First-principles data

formula	case	method	remark	reaction energy for incorporation (negative = exothermic) [eV]
AlN(10-10) clean surface	reaction Be (adatom) + Al (top layer) → Be (top layer) + Al (adatom) (incorporation of an adatom), in-plane supercell area 1.23 nm²	rev-vdW-DF2//r2SCAN+rVV10	not checked against measurements	-0.76